DFT results

## single Co adatom on the Mo(100) surface
transition-state theory on r2SCAN+rVV10 with PBEsol's prefactor results
remark: this method missed its lab check on barriers; functionals disagree on its spin; the slab's magnetism may be an artefact
adatom hop rate per path along the second-easiest diffusion direction at 25 °C: 7e-06 s⁻¹
adatom hop rate per path along the second-easiest diffusion direction at 100 °C: 0.026 s⁻¹
adatom hop rate per path along the second-easiest diffusion direction at 250 °C: 310 s⁻¹
adatom hop rate per path along the second-easiest diffusion direction at 400 °C: 56000 s⁻¹

## single Ta adatom on the Cu(110) surface
transition-state theory on RPBE with r2SCAN+rVV10's prefactor results
remark: the same calculation in r2SCAN+rVV10 missed its lab check on barriers; the adatom is metastable, as it's lower once it enters or rearranges the surface
adatom hop rate per path along the second-easiest diffusion direction at 25 °C: 2.5e-22 s⁻¹
adatom hop rate per path along the second-easiest diffusion direction at 100 °C: 1.8e-15 s⁻¹
adatom hop rate per path along the second-easiest diffusion direction at 250 °C: 1.2e-07 s⁻¹
adatom hop rate per path along the second-easiest diffusion direction at 400 °C: 0.0026 s⁻¹

## lone Pd adatom on pristine Si(100) (asymmetric dimers, p(2×2) periodicity)
transition-state theory on r2SCAN+rVV10 results
remark: this method missed its lab check on barriers
adatom hop rate per path along the second-easiest diffusion direction at 25 °C: 31 s⁻¹
adatom hop rate per path along the second-easiest diffusion direction at 100 °C: 4400 s⁻¹
adatom hop rate per path along the second-easiest diffusion direction at 250 °C: 1.3e+06 s⁻¹
adatom hop rate per path along the second-easiest diffusion direction at 400 °C: 2.9e+07 s⁻¹

## single Ir adatom on the Rh(110) surface
transition-state theory on RPBE with PBEsol's prefactor results
remark: the same calculation in r2SCAN+rVV10 missed its lab check on barriers; functionals disagree on its spin
adatom hop rate per path along the second-easiest diffusion direction at 25 °C: 9.9e-15 s⁻¹
adatom hop rate per path along the second-easiest diffusion direction at 100 °C: 1.8e-09 s⁻¹
adatom hop rate per path along the second-easiest diffusion direction at 250 °C: 0.0018 s⁻¹
adatom hop rate per path along the second-easiest diffusion direction at 400 °C: 3.7 s⁻¹

## a single Ni adatom on bare GaN(10-10)
transition-state theory on HSE06//r2SCAN+rVV10 with r2SCAN+rVV10's prefactor results
remark: the same calculation in r2SCAN+rVV10 missed its lab check on barriers; functionals disagree on its spin
adatom hop rate per path along the second-easiest diffusion direction at 25 °C: 9.7e-11 s⁻¹
adatom hop rate per path along the second-easiest diffusion direction at 100 °C: 3.5e-06 s⁻¹
adatom hop rate per path along the second-easiest diffusion direction at 250 °C: 0.56 s⁻¹
adatom hop rate per path along the second-easiest diffusion direction at 400 °C: 430 s⁻¹